Simulation summary

## clean W(110), reaction [C2H3O2]* + Ru(EtCp)2 → EtCp* + [C2H3O2]Ru(EtCp)* (Ru(EtCp)2 = bis(ethylcyclopentadienyl)ruthenium) at a full inhibitor layer of acetic acid (bound by AcOH → C2H3O2* + ½ H2; 7.4 per nm²), less one molecule per cell,, 1.48 nm² cell, gas at 10 Pa
transition-state theory on rev-vdW-DF2//r2SCAN+rVV10 results
remark: not checked against measurements; from a constrained structure, not a true saddle; with estimated vibrations
log10 of the surface reaction rate constant relative to the adsorbed state, k in s⁻¹, T = 250 °C: -51.9